Computed values

Task: estimate the r2SCAN result for F$_{7}$HK$_{2}$Ti (P2$_{1}$/m, No. 11).
Answer: magnitude of the H quadrupole coupling constant 0.218 MHz and highest nuclear quadrupole resonance frequency of hydrogen 0.164 MHz

Task: estimate the r2SCAN+rVV10 result for H$_{3}$KS (Pmc2$_{1}$, No. 26).
Answer: magnitude of the S quadrupole coupling constant 29.3 MHz and highest nuclear quadrupole resonance frequency of sulfur 14.6 MHz

Q: What does r2SCAN give for Mg$_{2}$MnN$_{4}$Ti (P2/m, No. 10)?
A: The magnitude of the Ti quadrupole coupling constant is 3.83 MHz and the highest nuclear quadrupole resonance frequency of titanium is 0.805 MHz.

Task: estimate the r2SCAN+rVV10 result for CsHgScSe$_{3}$ (Cmcm, No. 63).
Answer: magnitude of the Sc quadrupole coupling constant 13.4 MHz and highest nuclear quadrupole resonance frequency of scandium 2.88 MHz

Task: estimate the r2SCAN result for LaNiZn (C2/m, No. 12).
Answer: magnitude of the Ni quadrupole coupling constant 35.9 MHz, highest nuclear quadrupole resonance frequency of nickel 18.3 MHz, electric field gradient V$_{zz}$ at Zn 5.56 ×10²¹ V/m², zinc electric field gradient (EFG) asymmetry parameter 0.77, magnitude of the Zn quadrupole coupling constant 16.4 MHz and highest nuclear quadrupole resonance frequency of zinc 4.51 MHz

Q: What does r2SCAN+rVV10 give for C$_{11}$H$_{14}$N$_{2}$OS (P$\bar{1}$, No. 2)?
A: The magnitude of the S quadrupole coupling constant is 34.3 MHz and the highest nuclear quadrupole resonance frequency of sulfur is 18.4 MHz.

Task: estimate the r2SCAN+rVV10 result for SSb$_{4}$Y$_{5}$ (I4/m, No. 87).
Answer: magnitude of the S quadrupole coupling constant 1.41 MHz and highest nuclear quadrupole resonance frequency of sulfur 0.707 MHz

Q: What does r2SCAN give for Ba$_{2}$Ga$_{3}$Pt$_{4}$Sc (P$\bar{4}$m2, No. 115)?
A: The magnitude of the Sc quadrupole coupling constant is 13.3 MHz and the highest nuclear quadrupole resonance frequency of scandium is 2.85 MHz.

Q: What does r2SCAN give for Ge$_{4}$Ir$_{3}$La$_{2}$Pd (P$\bar{4}$m2, No. 115)?
A: The magnitude of the Pd quadrupole coupling constant is 94.9 MHz and the highest nuclear quadrupole resonance frequency of palladium is 28.5 MHz.

Q: What does r2SCAN+rVV10 give for (C$_{6}$H$_{8}$N$_{4}$)I$_{2}$ (C2/m, No. 12)?
A: The magnitude of the I quadrupole coupling constant is 68.2 MHz and the highest nuclear quadrupole resonance frequency of iodine is 20.1 MHz.

Q: What does r2SCAN give for CCoSiTh (P4/nmm, No. 129)?
A: The magnitude of the Co quadrupole coupling constant is 19.0 MHz, the highest nuclear quadrupole resonance frequency of cobalt is 4.07 MHz, the electric field gradient V$_{zz}$ at Si is -1.60 ×10²¹ V/m², the silicon electric field gradient (EFG) asymmetry parameter is 0.00, the electric field gradient V$_{zz}$ at C is -0.13 ×10²¹ V/m² and the carbon electric field gradient (EFG) asymmetry parameter is 0.00.

Task: estimate the r2SCAN result for AgIO$_{6}$Rh (P$\bar{3}$1c, No. 163).
Answer: magnitude of the I quadrupole coupling constant 126 MHz, highest nuclear quadrupole resonance frequency of iodine 37.9 MHz, electric field gradient V$_{zz}$ at O -13.0 ×10²¹ V/m², oxygen electric field gradient (EFG) asymmetry parameter 0.82, magnitude of the O quadrupole coupling constant 8.03 MHz and highest nuclear quadrupole resonance frequency of oxygen 2.19 MHz

Q: What does r2SCAN+U give for TiVMo2O6 (R3)?
A: The magnitude of the V quadrupole coupling constant is 0.413 MHz and the highest nuclear quadrupole resonance frequency of vanadium is 0.089 MHz.

Q: What does r2SCAN give for CuPd$_{6}$Zn (P4/mmm, No. 123)?
A: The magnitude of the Zn quadrupole coupling constant is 0.666 MHz and the highest nuclear quadrupole resonance frequency of zinc is 0.200 MHz.

Q: What does r2SCAN give for PtScZn (Cmcm, No. 63)?
A: The magnitude of the Zn quadrupole coupling constant is 25.0 MHz and the highest nuclear quadrupole resonance frequency of zinc is 7.33 MHz.

Q: What does r2SCAN give for CuMgP (P$\bar{6}$2m, No. 189)?
A: The magnitude of the Cu quadrupole coupling constant is 10.3 MHz and the highest nuclear quadrupole resonance frequency of copper is 5.14 MHz.